Computed values

| compound | space group | case | functional | result |
|---|---|---|---|---|
| chalcopyrite InCuTe₂ | - | n-type carriers | HSE06+SOC | highest power factor over relaxation time (300 K) 6.4 ×10¹⁰ W/(m K² s); highest power factor over relaxation time (600 K) 23 ×10¹⁰ W/(m K² s); highest power factor over relaxation time (900 K) 45 ×10¹⁰ W/(m K² s) |
| chalcopyrite CdGeP₂ | I4̄2d, no. 122 | - | HSE06+SOC | undoped Seebeck coefficient (a, 900 K) -490 μV/K; undoped Seebeck coefficient (c, 900 K) -444 μV/K |